Calculations on HfZrN$_{2}$ (P4/mmm) with DFT-LDA (remark: doubtful: it includes the strain energy of another functional's geometry) yield an energy relative to the composition-weighted average of ZrN and HfN in their Fm$\bar{3}$m forms of 3.121 meV per atom.